First-principles data

Calculations on a Ga–Sc defect pair (Ga_Mg–Sc_Mg) in B1 magnesium oxide (lowest-energy configuration for each charge state) with HSE06 hybrid DFT (remark: not checked against measurements) yield a ΔV_rel (q = -1, EF = EV) of 19.3 Å3 and a defect relaxation volume in charge state -1 at EF = E_CBM of 8.9 Å3.
With LAK on r2SCAN geometries, we obtain for an O atom (bonded to 1 In and 3 Zn; 2.96 Å from the defect) at interstitial H (charge -1; as H on metal; nearest metals Zn at 1.7 Å, In at 2.0 Å, Zn at 2.8 Å, In at 3.3 Å and Zn at 3.4 Å) in amorphous In-Ga-Zn oxide (In:Ga:Zn = 1:1:4) (remark: such values missed their lab check; a learned potential made the glass; usually not the lowest form at this charge) a ¹⁷O quadrupole coupling C_Q (eQV_zz/h) of -2.98 MHz.
With rev-vdW-DF2, we obtain for the dissociation of adsorbed CH₃CH₂OH into adsorbed CH₃CH₂O and H on CH₂CHCH₂-precovered Rh(111) (3.0 CH₂CHCH₂ per nm²) (periodic surface cell of 1.01 square nanometres) a transition-state O–H bond length for the bond being broken of 1.48 Å, an imaginary frequency of the transition state (magnitude, rigid slab) of 918 1/cm, a total net Bader charge of the adsorbed species in the TS geometry of -0.34 e and a ZPE correction to the forward barrier of -0.21 eV.
With DFT (PBEsol), we obtain for N at the coincidence interface of Rh(111) with N-terminated WC-type TaN(0001) (A = 1.00 nm² per solute, coincidence lattice of 16:13 surface meshes, azimuthal rotation 13.9°, TaN strained by 1.5% and 1.5%) (remark: the same calculation in r2SCAN missed its lab check; an idealized interface, with no sites tried inside the TaN; the fracture surfaces are metastable) a free-surface minus interface segregation energy per solute atom (Rice-Wang, negative = embrittling), with the solute on the TaN fracture surface of -0.01 eV.
Calculations on the band of the C-C stretch of CH3 bonded to C (mixed with the rock of CH3 bonded to C; the higher in wavenumber of 2 such; 2 modes per cell) at the reacting site after the step O-H* + O-Hf(NEtMe)3* → (O)2Hf(NEtMe)2* + HNEtMe (earlier: Hf(NEtMe)4 binds at O-H and loses NEtMe as HNEtMe) on amorphous SiO₂ surface model (OH coverage = 4.1 nm⁻²) (slab model with a cell area of 1.5 nm²) with DFT (PBEsol) (remark: one small patch, and a learned potential made the glass; the product may have lower forms) yield an avg. bond length (stretching bonds) of 1.522 Å.
With r2SCAN meta-GGA, we obtain for an extra Ni atom in hydrogenated amorphous carbon (a-C:H) with 36% H (charge +1, mean over cells' lowest sites) (remark: the glass is a bond-switching model) a QTAIM charge of Ni of 0.64 e and a total spin moment M_tot of 1 Bohr magnetons.
Calculations on a Ga dangling bond (backed by three As) near the interface of HfO2 on GaAs(110) (1.0 Å into the GaAs from interface 2, the lower (110) face of GaAs against HfO2, total charge 0, reaction: Ga• + HCl → Ga-Cl + H) with HSE06 + transition-state theory with a kT/h prefactor (remark: one path at one site in one model; the released atom ends up bonded, not free; an end point may not be fully relaxed; not checked against measurements) yield a log10(k_forward [s⁻¹]), ZPE included, at 125 °C of 9.9, a log10(k_forward [s⁻¹]), ZPE included, at 400 °C of 11.3, a decadic logarithm of the ZPVE-corrected rate constant of the reverse reaction in s⁻¹ at 125 °C of -3.0 and a decadic logarithm of the ZPVE-corrected rate constant of the reverse reaction in s⁻¹ at 400 °C of 3.7.
Calculations on tetragonal ZrO₂ (P42/nmc) whose cation sites are 6.25% La and 6.25% Sc and whose O sites are 3.12% vacant for charge compensation (fully relaxed, single Zr₂₈La₂Sc₂O₆₂ SQS) with HSE06 hybrid DFT (remark: not checked against measurements; the tetragonal cell is distorted, and is tetragonal only on average) yield a shortest pseudocubic lattice parameter of 5.112 Å, a second-longest pseudocubic lattice parameter of 5.121 Å and a longest edge of the pseudocubic cell of 5.197 Å.
With DFT (PBEsol), we obtain for B3-type GaN with cation-site occupancies of 12.5% Li and 12.5% Ta (fully relaxed, single Ga₃₆Li₆Ta₆N₄₈ SQS) (remark: not checked against measurements) an energy above the wurtzite phase of -47.3 meV per formula unit.
With PBEsol on HSE06 geometries, we obtain for a La–N defect pair (La_Zr–N_O) in zircon-type ZrSiO₄ (charge +1, spin 1/2, about C1 symmetry, nucleus: Zr with 7 O at 2.04 to 2.50 Å and 1 N at 2.26 Å, 2.26 Å from the atom with the most spin) (remark: a lower, rearranged state exists; the isotropic part is numerically unsure by about 3 MHz; the isotropic part lacks core polarization) an a_iso(⁹¹Zr) of 8.06 MHz.
Calculations on Pt at an interstitial site (Ptᵢ) in zinc-blende ZnS (F-43m) with HSE06 hybrid DFT (remark: a lower state may be missing; a charge may not be stable; this method missed its lab check on levels) yield an emission linewidth at 300 K for electron capture by the +1 charge state of 0.34 eV.
Calculations on an O atom (bonded to 3 Ga; to 2 Ga without the defect; 2.56 Å from the defect) at an O vacancy with one H 2.1 Å away (charge -1; as H on metal; the missing O was bonded to 3 Ga; the metals nearest to the vacant site are Ga at 1.5 Å, Ga at 1.6 Å, Ga at 2.1 Å, Ga at 3.2 Å and Zn at 3.3 Å) in amorphous Ga-Zn mixed oxide with a molar Ga-to-Zn ratio of 5:1 with r2SCAN meta-GGA (remark: not checked against measurements; a learned potential made the glass; metals trap two of the electrons; without the cell's charged background, about 0.2 eV higher per unit of positive charge; with the core hole its sign may differ) yield an O 1s binding energy shift in the initial-state approximation, relative to the O mean in the pristine film of -0.23 eV and an initial-state O 1s core-level binding energy shift relative to the same atom in the defect-free structure of 0.36 eV.
With rev-vdW-DF2, we obtain for (Te_S–V_S) pair, both in one S plane, in free-standing trigonal-prismatic (2H) monolayer MoS₂ (remark: such values missed their lab check) a (-/0) acceptor level above the valence band of 1.58 eV, a (-/0) acceptor level below the conduction band of 0.15 eV and a (0/-1) charge transition level relative to the vacuum level of -4.58 eV.
With transition-state theory on HSE06-D3(BJ)//r2SCAN+rVV10, we obtain for the reaction O-H* + Ta(NtBu)(NMe2)3 → O-Ta(NtBu)(NMe2)2* + HNMe2 (first ligand exchange) on hydroxylated α-Al2O3(0001), with 15.3 bridging OH per nm² (1.37 nm² cell) (remark: r2SCAN+rVV10 missed its lab check on barriers; a lower path may exist) a base-10 logarithm of the forward reaction rate constant (s⁻¹) from the adsorbed complex at 100 °C of 2.4, a base-10 logarithm of the forward reaction rate constant (s⁻¹) from the adsorbed complex at 200 °C of 4.4, a base-10 logarithm of the forward reaction rate constant (s⁻¹) from the adsorbed complex at 300 °C of 5.7 and a base-10 logarithm of the forward reaction rate constant (s⁻¹) from the adsorbed complex at 400 °C of 6.6.
Calculations on the reaction Ir(acac)(CO)2* → Ir(CH3C(O)CHC(CH2)O)(CO)2* + H* on Ir(100) (acac: acetylacetonate) with harmonic transition-state theory on RPBE//rev-vdW-DF2 (remark: it probably has a faster way to split) yield a log10 of the forward rate constant in s⁻¹ at 200 °C of 6.1, a log10 of the forward rate constant in s⁻¹ at 300 °C of 7.3, a log10 of the forward rate constant in s⁻¹ at 400 °C of 8.1, a log10 of the reverse rate constant in s⁻¹ at 300 °C, per site at unit coverages of 0.9 and a log10 of the reaction probability per incident gas molecule at 300 °C of -2.7.
With r2SCAN on HSE06 geometries, we obtain for a Ga–Se defect pair (Ga_Si–Se_Si) in diamond cubic silicon (charge 0, spin 1/2, about C3v symmetry, nucleus: Si with 4 Si at 2.36 Å, 5.83 Å from the atom with the most spin, mean of 6 alike) (remark: probably depends on the cell's size; the isotropic part lacks core polarization) a ²⁹Si isotropic hyperfine coupling constant of -18.8 MHz and an axial spin-dipolar term b of the ²⁹Si A-tensor (A∥ = a_iso + 2b) of -0.54 MHz.
With r2SCAN+rVV10, we obtain for a (110) superlattice of perovskite BaTiO3 and BaZrO3 (3 and 1 cation planes in turn, stress-free, space group Pmm2, pseudocubic axes a ≤ b) (remark: not checked against measurements) a lattice parameter a of 4.013 Å, a lattice constant b of 4.013 Å, a c-axis length of 4.146 Å, a V/Z of 66.77 Å3 and a mean bridging-anion bond angle between neighbouring octahedra of 174.4 deg.
Calculations on an O atom (bonded to 1 Si at 1.62 Å and 1 La at 2.20 Å with an angle of 149°; bonded to the added La; 3.7 Å into the amorphous SiO2 from the electrode's outer plane) at La on Si's site (2.9 Å into the amorphous SiO2 from the electrode's outer plane) in a stack of TiN(001)/a-SiO₂/TiN(001) MIM structure with 1.7 added oxygen atoms per nm² with LAK ΔSCF on r2SCAN geometries (remark: atoms' shifts narrowly missed their lab check; one small model of the interface; atoms move off their sites) yield an O 1s chemical shift relative to the same atom in the absence of the defect of -2.13 eV.
With RPBE on r2SCAN geometries, we obtain for Ti diffusing interstitially in iridium oxide (P4₂/mnm) (remark: not checked against measurements; a structure wasn't relaxed in its final electronic state) a migration energy along [001] of 0.03 eV, an Em (3D) of 1.29 eV and a highest saddle-point energy along the Ti diffusion path relative to bulk Ti of -1.46 eV.
With rev-vdW-DF2, we obtain for Ni(C₂H₅)Cl(a) + H(a) → NiCl(a) + C₂H₆(a) on Ni₂Al₃(10-11) (Al-terminated) (remark: this method missed its lab check; the saddle is only one stage's, and another may be higher; DFT didn't follow the whole path) an Ea relative to separately adsorbed reactants of 0.95 eV.
With ωB97M-V//r2SCAN+rVV10, we obtain for the ligand transfer F* + SiI(CH3)3 → I* + SiF(CH3)3, which hands I to the added Al atom (originally bonded to 5 F) on α-AlF₃(01-12) with one extra AlF₃ formula unit (in-plane supercell area: 1.92 nm2) (remark: not checked against measurements) an energy of adsorption before the reaction step (negative if bound) of -1.01 eV, an energy change from the separated reactants to the products as adsorbed, desorption not included of -0.73 eV and a reaction energy from the separated reactants to the separated products, in the surface's lowest form found of -0.06 eV.
Calculations on the transition state of the gas-phase protolysis Mo((CH3)3CN)2(N(CH3)2)2 + CH3OH → Mo((CH3)3CN)2(N(CH3)2)(CH3O) + HN(CH3)2 (on the singlet potential energy surface) with ωB97X-D3(BJ) yield a magnitude of ν_imag of 647 1/cm and an overall charge on the first reactant's atoms by Hirshfeld (stockholder) partitioning of 0.08 e.
With HSE06 ΔSCF, we obtain for an O atom (bonded to 2 Si at 1.60 to 1.62 Å with an angle of 125°; 4.2 Å from the defect's centre; 2.8 Å into the amorphous SiO2 from the interface) at an O vacancy (charge 0; 2.9 Å into the amorphous SiO2 from the interface) in a stack of amorphous Al2O3 on amorphous SiO2 (remark: atoms' shifts narrowly missed their lab check; one small model of the interface; includes this model's interface dipole) an O 1s XPS peak shift toward higher binding energy from the average position inside the amorphous Al₂O₃ before the defect is introduced of 0.59 eV.
Calculations on H₃PO₄ attack on a Ge(OH)₃-OSiH₃ cluster representing oxidized SiGe with Ge–O bond rupture in aqueous medium (1 explicit waters beyond the reactants, c(etchant) = 1 mol/L, associative) with ωB97M-V/SMD//B3LYP-D4 (remark: this method missed its lab check; the change with temperature is unreliable) yield a ΔG‡(80 °C, largest rise from reactants or any earlier minimum) of 54.5 kJ/mol, a log10 of the Eyring rate constant per bond (s⁻¹) at 80 °C and 1 M etchant of 4.8, a ΔG‡(160 °C, largest rise from reactants or any earlier minimum) of 72.7 kJ/mol and a log10 of the Eyring rate constant per bond (s⁻¹) at 160 °C and 1 M etchant of 4.2.